the reaction Si3H8* → SiH3SiH2SiH2* + H* on Si-terminated NiSi2(111) precovered with 15.6 Ni per nm² (1.15 nm² cell) was studied in RPBE//rev-vdW-DF2 (remark: an adsorbate has partly split; an adsorbed state may be short-lived), where its reverse activation energy relative to the separately adsorbed products equals 0.78 eV.
Within rev-vdW-DF2, Si2H6(ads) → SiH3SiH2(ads) + H(ads) on Mo(110) at a F precoverage of 7.1 nm⁻² (cell cross-section 1.12 nm^2) (remark: this method missed its lab check on clean surfaces' barriers; the layer rearranges into a higher form than its reference, and a lower one may exist; an adsorbate has partly split) is found to have a reverse activation energy relative to the separately adsorbed products of 0.21 eV.
dissociation of adsorbed SiHCl3 into SiHCl2* and Cl* on Si-terminated TaSi2(10-12) bearing 3.9 N(CH3)2 per nm² (cell cross-section 1.53 nm^2) was studied in rev-vdW-DF2 (remark: this method missed its lab check on clean surfaces' barriers; the layer rearranges into a higher form than its reference, and a lower one may exist; the barrier may be too low, as DFT didn't follow the whole path), where its reverse activation energy relative to the separately adsorbed products equals 1.29 eV.
Within RPBE//rev-vdW-DF2, SiH2SiH2* dissociation to 2 SiH2* on the Si termination of Mo3Si(110), precovered with 5.9 O per nm² (cell cross-section 1.35 nm^2) (remark: the layer rearranges into a higher form than its reference, and a lower one may exist; the saddle has no imaginary mode on a rigid slab) is found to have a reverse activation energy relative to the separately adsorbed products of 0.54 eV.
HI* → H* + I* on CO-precovered Rh(111) (9.9 CO/nm²) (cell cross-section 1.01 nm^2) was studied in rev-vdW-DF2 (remark: this method missed its lab check on clean surfaces' barriers), where its reverse activation energy relative to the separately adsorbed products equals 1.57 eV.
the surface reaction H2O(ads) + F(ads) → HF(ads) + OH(ads) on Ir(211) bearing 12.8 preadsorbed F per nm² (cell cross-section 1.09 nm^2) was studied in rev-vdW-DF2 (remark: this method missed its lab check on clean surfaces' barriers; the layer rearranges into a higher form than its reference, and a lower one may exist; an adsorbed state may be short-lived), where its reverse activation energy relative to the separately adsorbed products equals 0.03 eV.
Within RPBE//rev-vdW-DF2, the reaction SiH2I2* → SiH2I* + I* on Si-terminated MnP-type RhSi(011) (axes b < a < c) precovered with 4.4 PF3 per nm² (1.58 nm² cell) is found to have a reverse activation energy relative to the separately adsorbed products of 1.40 eV and an ETS relative to the gas-phase reactant of 2.56 eV.
Within r2SCAN+rVV10//rev-vdW-DF2, the reaction NiCl2* → NiCl* + Cl* on Ni-terminated δ-Ni2Si(100) (axes b < a < c) precovered with 13.4 Si per nm² (1.05 nm² cell) (remark: the same calculation in rev-vdW-DF2 missed its lab check on clean surfaces' barriers; the surface itself rearranges; the saddle is mainly another motion than the bond's breaking) is found to have a reverse activation energy relative to the separately adsorbed products of 0.94 eV.
the decomposition of RhCl(CO)* to RhCl* + CO* on Cl-covered Al/Rh-terminated RhAl(110) at 4.0 Cl/nm² (cell cross-section 1.01 nm^2) was studied in optB88-vdW//rev-vdW-DF2 (remark: the same calculation in rev-vdW-DF2 missed its lab check on clean surfaces' barriers; the barrier may be too high, as the path starts above the reactants' lowest state), where its reverse activation energy relative to the separately adsorbed products equals 0.45 eV and its ETS(covered) − ETS(clean), both relative to the gas phase equals 0.34 eV.
the reaction CH3OH* → CH2OH* + H* on Ru(10-15) precovered with 2.4 Me-amd per nm² (1.69 nm² cell, Me-amd: N,N'-dimethylacetamidinate) was studied in RPBE//rev-vdW-DF2, where its reverse activation energy relative to the separately adsorbed products equals 0.75 eV.
the reaction SiH3Cl* → SiH2Cl* + H* on Si-terminated IrSi(011) (axes b < a < c) precovered with 19.1 Ir per nm² (1.57 nm² cell) was studied in rev-vdW-DF2 (remark: this method missed its lab check on clean surfaces' barriers; an adsorbed state may be short-lived; the saddle is mainly another motion than the bond's breaking), where its reverse activation energy relative to the separately adsorbed products equals 2.03 eV.
Within rev-vdW-DF2, the reaction Si3H8* → SiH3SiHSiH3* + H* on Ru/Si-terminated CsCl-type RuSi(110) with 3.1 PF3 per nm² preadsorbed (cell cross-section 0.97 nm^2) (remark: this method missed its lab check on clean surfaces' barriers; an adsorbate has partly split; an adsorbed state may be short-lived) is found to have a reverse activation energy relative to the separately adsorbed products of 0.73 eV.
bond cleavage in SiH2I2* giving SiHI2* + H* on Si-terminated C54-TiSi2(111) after preadsorption of 5.9 I atoms nm⁻² (cell cross-section 1.36 nm^2) was studied in RPBE//rev-vdW-DF2 (remark: the surface itself rearranges; the layer rearranges into a higher form than its reference, and a lower one may exist; the layer has a lower arrangement that the search missed; only an estimate, as no saddle converged), where its reverse activation energy relative to the separately adsorbed products equals 0.99 eV.
Within RPBE//rev-vdW-DF2, the splitting of surface-bound N(CH3)2 into adsorbed CH3NCH2 and one hydrogen adatom on the aluminum-terminated (110) face of Al3Ti precovered with 11.4 carbon atoms per square nanometer (cell cross-section 1.4 nm^2) (remark: the surface itself rearranges; the barrier may be too high, as the path starts above the reactants' lowest state; may include a further rebuilding of the surface) is found to have a reverse activation energy relative to the separately adsorbed products of 0.57 eV.
the reaction SiH3Cl* → SiH3* + Cl* on Si-terminated PtSi(011) (axes b < a < c) precovered with 15.8 Si per nm² (1.58 nm² cell) was studied in optB88-vdW//rev-vdW-DF2 (remark: the same calculation in rev-vdW-DF2 missed its lab check on clean surfaces' barriers; the surface itself rearranges; the layer rearranges into a lower form than its reference; the search may have missed a lower arrangement of the layer), where its reverse activation energy relative to the separately adsorbed products equals 2.03 eV.
the reaction SiHCl3* → SiHCl2* + Cl* on Si-terminated NbSi2(10-12) precovered with 3.9 N(CH3)2 per nm² (1.53 nm² cell) was studied in RPBE//rev-vdW-DF2 (remark: the surface itself rearranges; the layer rearranges into a higher form than its reference, and a lower one may exist; the barrier may be too low, as DFT didn't follow the whole path), where its reverse activation energy relative to the separately adsorbed products equals 0.71 eV.